Computed values

At the a hydrogen-like model (on r²SCAN+rVV10's band mass) level, Li_{Sn} in SnGeTe2 (#6) (remark: a hydrogen-like estimate) shows a defect's acceptor level, above the valence-band top of 0.00 eV and a defect's deepest level, from the nearer band edge of 0.00 eV.

According to r²SCAN, against HSE06's band edges, Ge_{i} in enargite-type copper selenophosphate has a defect's acceptor level, above the valence-band top of 0.99 eV.

At the r²SCAN, against HSE06's band edges level, P_{S} in Ag2Ga2SeS3 (#5) shows a defect's acceptor level, above the valence-band top of 1.04 eV and a defect's deepest level, from the nearer band edge of 0.99 eV.

According to r²SCAN, against HSE06's band edges, Fe_{Al} in Ga7AlP8 (#216) has a defect's acceptor level, above the valence-band top of 1.03 eV and a defect's deepest level, from the nearer band edge of 1.03 eV.

According to a hydrogen-like model (on r²SCAN+rVV10's band mass), Cd_{Al} in In7AlAs8 (#216) (remark: a hydrogen-like estimate) has a defect's acceptor level, above the valence-band top of 0.04 eV and a defect's deepest level, from the nearer band edge of 0.04 eV.

At the r²SCAN+rVV10, against HSE06's band edges level, Mn_{In} in InAl2As3 (#9) shows a defect's acceptor level, above the valence-band top of 0.24 eV and a defect's deepest level, from the nearer band edge of 0.24 eV.

At the a hydrogen-like model (on r²SCAN+rVV10's band mass) level, Li on Mg's site in MgCd3Te4 (Amm2) (remark: a hydrogen-like estimate) shows a defect's acceptor level, above the valence-band top of 0.07 eV and a defect's deepest level, from the nearer band edge of 0.07 eV.

According to r²SCAN, against HSE06's band edges, Li on Zn's site in wurtzite ZnO (P63mc) has a defect's acceptor level, above the valence-band top of 0.37 eV and a defect's deepest level, from the nearer band edge of 0.37 eV.